Formula  Case  Method  Remark  Result
a free-standing (-111) film of 6 cation layers cut from monoclinic (P21/c) HfO2  bare, doped with 2 Al for Hf and 1 O vacancy per 44 Å² cell, dopants in the outermost cation layer  r2SCAN+rVV10  not checked against measurements  solution energy relative to corundum and monoclinic HfO2 0.862 eV per Al; E_vac offset change vs. undoped film (dopant-side face − far face) 0.17 eV
freestanding (101)-oriented tetragonal ZrO2 (P42/nmc) thin film with a thickness of 6 cation layers  hkl for a 3.6 × 3.6 × 5.2 Å cell, adsorbate-free, 2 Zr → Al substitution + 1 O vacancy per 45 Å² cell, Al in cation layer 2 (surface = 1)  r2SCAN on r2SCAN+rVV10 geometries  not checked against measurements  solution energy relative to corundum and monoclinic ZrO2 0.687 eV per Al; E_vac offset change vs. undoped film (dopant-side face − far face) -0.77 eV